Simulation summary

amorphous InGaZnO4, 12 non-hydroxyl O atoms (those within 4 Å of the defect) at interstitial H (charge -1; as a hydroxyl; nearest metals Ga at 2.2 Å, Ga at 2.5 Å, Ga at 2.7 Å, Zn at 2.8 Å and In at 3.0 Å) by r2SCAN (remark: not checked against measurements; a learned potential made the glass; metals trap two of the electrons, and in HSE06 such forms are almost never as stable as charge +1; includes a lasting rearrangement of the glass; without the cell's charged background, about 0.2 eV higher per unit of positive charge) → mean initial-state O 1s binding-energy shift (relative to the same atoms without the defect) -0.40 eV
Ir(111) with 1.0×10¹⁴ cm⁻² F adsorbed on the terrace, etch step *IrF4 + *F → IrF5(g) (the Ir is an adatom, and takes F from the terrace), surface unit cell of 1.02 nm² by r2SCAN+rVV10 (remark: other bonds change too; the open-shell product is less sure) → zero-point correction to the reaction energy (to the separated products) -0.01 eV
3C-carborundum (space group F-43m), Te_C center, 1 × 10²⁰ cm⁻³ defects in the +1 charge state, 1 unpaired electron each, excluding scattering by free carriers by PBEsol (partly with r2SCAN force constants) + T-matrix and Boltzmann transport (remark: the same calculation in r2SCAN missed its lab check on dopants that give free carriers; leaves out scattering by the defect's spin or reorientation; may not be converged in the phonon mesh) → lattice thermal conductivity at 300 K (with only the defect's mass change) 175 W/(m K)
short-circuited SrRuO3/PbTiO3/SrRuO3 (001) capacitor with a tetragonal P4mm film and RuO2-terminated electrodes, 17 cation planes thick, ending in PbO, cubic perovskite SrRuO3 strained to fit the film, abrupt single-domain model, with Ba in place of all the outermost cations at its top interface, polarized toward the top interface by RPBE on r2SCAN+rVV10 geometries (remark: the same calculation in HSE06 missed its lab check; carriers spilled into the film in r2SCAN+rVV10, so barriers and fields reflect a pinned band edge, not the interface) → electron barrier (interface that the polarization points away from) 0.93 eV, electron barrier (interface that the polarization points toward) -0.28 eV, hole barrier (interface that the polarization points away from) 0.74 eV, hole barrier (interface that the polarization points toward) 1.95 eV
aqueous acid–base equilibrium [MnF2(H2O)4] ⇌ H⁺ + [MnF2(OH)(H2O)3]⁻ by PBE0-D3(BJ)/SMD//B3LYP-D4 with 12 explicit outer waters (remark: the same calculation in ωB97M-V/SMD missed its lab check; the method's mean absolute error on like measurements is 2.2 log units) → pKa at 25 °C 9.5
the gas-phase reaction Al(NiPr2)3 → Al(NHiPr)(NiPr2)2 + propene by ωB97M(2)//PBE0-D3(BJ) (remark: not checked against measurements) → reaction enthalpy at 298 K 37.4 kJ/mol
a-TiO2 slab with 4.1 surface OH per nm², reaction C5H7O2* + H* → Hacac at a full inhibitor layer of acetylacetone (enol) (bound by Hacac + OH* → C5H7O2* + H2O; 2.0 per nm²), 1.46 nm² surface unit cell by transition-state theory on optB88-vdW//r2SCAN+rVV10 (remark: r2SCAN+rVV10 missed its lab check on layers' densities and losses; a higher saddle may lie on the way; one patch of a glass that a learned potential made) → Arrhenius activation energy of the forward reaction (250 °C) 0.24 eV, log10 of the rate constant of the forward reaction in s⁻¹ (250 °C) 10.7, log10 of the reverse rate constant in s⁻¹ (250 °C) 12.2
MoP (space group P-6m2), free-standing 0.48 nm thick (0001) film, 3 atomic layers, both faces P-terminated by PBEsol on rescaled r2SCAN geometries (remark: not checked against measurements) → excess energy over the bulk crystal (0 K, surplus atoms referred to black P) 0.659 eV/atom, excess energy per nominal surface area (0 K, surplus atoms referred to black P) 1.77 J/m²
ferroelectric orthorhombic hafnium(IV) oxide, V_Hf center, spin-polarized, total moment 0 μB at charge state -2 and 1 μB at charge state -3, not the lowest-energy structure but a metastable one at charge state -2 by DD-r2SCAN (remark: a lower electronic state was found; one charge is never the lowest (negative U); such values missed their lab check) → relaxation energy (charge -2, from the geometry of charge -3) 2.33 eV, relaxation energy (charge -3, from the geometry of charge -2) 4.83 eV
Rh (space group Fm-3m), in shear on (111) along [11-2], other stresses relaxed by r2SCAN → shear modulus (at small strain) 144 GPa
CH2NH* dissociation into CH2* and NH* on the Hf/N-terminated HfN(100) surface by rev-vdW-DF2 (remark: the program warned about an electronic state) → C-N distance in the transition state (breaking bond) 2.35 Å, magnitude of the transition state's imaginary frequency (rigid slab) 244 cm-1, net Bader charge on the adsorbate in the transition state -1.45 e, zero-point correction to the forward barrier -0.08 eV
bare (110) face of tungsten, reaction [S]* + SiH(NMe2)3 → NMe2* + [S]SiH(NMe2)2* (SiH(NMe2)3 = tris(dimethylamino)silane) at a full inhibitor layer of butanethiol (bound by BuSH → C4H9* + S* + ½ H2; 2.7 per nm²), 1.48 nm² surface unit cell by r2SCAN+rVV10 (remark: an unconfirmed saddle) → reacting Si-S distance at the transition state 2.52 Å, reacting Si-N distance at the transition state 2.63 Å, reacting N-W distance at the transition state 2.24 Å